Computed values

| Formula | Case | Method | Result |
|---|---|---|---|
| bare wurtzite ZnO(10-10) | recoil ejection of O from the surface, 7.07 eV primary knock-on atom O in the topmost position, 3 O–Zn bonds to the slab, directed along the normal toward vacuum, 1.34 nm² cell, 0 K, one simulation | r2SCAN molecular dynamics | magnetic moment within the O's atomic spheres (at 82.11 fs) 1.51 μB |
| initially bare TiN(100), then modified (N replaced by 2 O: 1.4 per nm²) | recoil ejection of O from the surface, kick along the outward normal to the O atom, which has 1 O-Ti bond to the surface and is outermost, 0.71 nm² cell at 0 K, one trajectory after a recoil of 8.362 eV | r2SCAN molecular dynamics | magnetic moment within the O's atomic spheres (at 5.7 fs) 0.00 μB; magnetic moment within the O's atomic spheres (at 13.02 fs) 0.88 μB; magnetic moment within the O's atomic spheres (at 20.68 fs) 1.00 μB; magnetic moment within the O's atomic spheres (at 32.07 fs) 1.13 μB; magnetic moment within the O's atomic spheres (at 46.01 fs) 1.21 μB; magnetic moment within the O's atomic spheres (at 59.14 fs) 1.24 μB |
| α-cristobalite SiO2(101) with 4.9 Si-H per nm² | recoil ejection of O from the surface, O atom 1.34 Å below the topmost atom, with 2 O-Si bonds to the surface, 12.53 eV recoil along the outward surface normal, 1.63 nm² cell, 0 K, single trajectory | r2SCAN molecular dynamics | magnetic moment within the O's atomic spheres (at 74.47 fs) 1.48 μB; magnetic moment within the O's atomic spheres (at 101.75 fs) 1.55 μB |
| fluorinated monoclinic HfO2(001), with 7.6 bridging F per nm² | recoil ejection of O from the surface, O atom 0.21 Å below the topmost atom, with 2 O-Hf bonds to the surface, 10.74 eV recoil along the outward surface normal, 1.06 nm² cell, 0 K, single trajectory | r2SCAN molecular dynamics | magnetic moment within the O's atomic spheres (at 65.53 fs) 1.35 μB |
| bare m-ZrO₂(1̄11) surface | recoil ejection of O from the surface, O atom 0.45 Å below the topmost atom, with 3 O-Zr bonds to the surface, 10.53 eV recoil along the outward surface normal, 1.33 nm² cell, 0 K, single trajectory | r2SCAN molecular dynamics | magnetic moment within the O's atomic spheres (at 56.19 fs) 1.25 μB; magnetic moment within the O's atomic spheres (at 70.68 fs) 1.28 μB |
| fluorinated α-Al2O3(0001), with 15.3 bridging F per nm² | recoil ejection of O from the surface, kick along the outward normal to the O atom, which has 4 O-Al bonds to the surface and lies 2.07 Å below the highest atom, 1.37 nm² cell at 0 K, one trajectory after a recoil of 23.24 eV | r2SCAN molecular dynamics | magnetic moment within the O's atomic spheres (at 3.28 fs) 0.00 μB; magnetic moment within the O's atomic spheres (at 6.98 fs) 0.00 μB; magnetic moment within the O's atomic spheres (at 11.73 fs) 0.30 μB; magnetic moment within the O's atomic spheres (at 19.69 fs) 0.89 μB; magnetic moment within the O's atomic spheres (at 29.88 fs) 1.15 μB; magnetic moment within the O's atomic spheres (at 43.42 fs) 1.38 μB |
| clean MgO(100) | recoil ejection of O from the surface, kick 25° from the outward normal at a random open azimuth to the O atom, which has 5 O-Mg bonds to the surface and is outermost, 1.41 nm² cell at 0 K, one trajectory after a recoil of 13.17 eV | r2SCAN molecular dynamics | magnetic moment within the O's atomic spheres (at 5.06 fs) 0.00 μB; magnetic moment within the O's atomic spheres (at 9.69 fs) 0.00 μB; magnetic moment within the O's atomic spheres (at 14.81 fs) 0.00 μB; magnetic moment within the O's atomic spheres (at 20.61 fs) 0.57 μB; magnetic moment within the O's atomic spheres (at 27.19 fs) 0.69 μB; magnetic moment within the O's atomic spheres (at 35.82 fs) 0.72 μB |
| initially bare W(110), then modified (added O: 4.7 per nm²) | recoil ejection of O from the surface, kick along the outward normal to the O atom, which has 3 O-W bonds to the surface and lies 0.01 Å below the highest atom, 0.85 nm² cell at 0 K, one trajectory after a recoil of 7.779 eV | r2SCAN molecular dynamics | magnetic moment within the O's atomic spheres (at 5.76 fs) 0.00 μB; magnetic moment within the O's atomic spheres (at 12.83 fs) 0.00 μB; magnetic moment within the O's atomic spheres (at 22.98 fs) 1.08 μB; magnetic moment within the O's atomic spheres (at 34.59 fs) 1.27 μB; magnetic moment within the O's atomic spheres (at 52.06 fs) 1.39 μB |